Computed values

According to HSE06 hybrid DFT, a zirconium substitutional on aluminum paired with interstitial hydrogen in corundum (Al₂O₃) (defect charge +1, electron spin 1/2, point symmetry ~C1) (remark: this charge is never the stable one) has a net spin on all the Al atoms of 0.01 electrons, a net spin on all the H atoms of 0.54 electrons, a net spin on all the O atoms of 0.34 electrons and a net spin on all the Zr atoms of 0.11 electrons.